crystal  space group  case  theory  remark  ΔHf [eV atom⁻¹]
Pt6In8Si  R-3  -  r2SCAN+SOC  -  -0.5
Sc3ZnAl3Si2  P-62m  -  SG4  doubtful: it includes the strain energy of another functional's geometry  -0.6
Bi3PS3  P21/m  -  PET-OMat-S (machine-learned potential)  -  -0.2
HfTaSnSe6  No. 8  nanosheet, 1 layer thick  HSE06+D3(BJ)  doubtful: it includes the strain energy of another functional's geometry  -0.7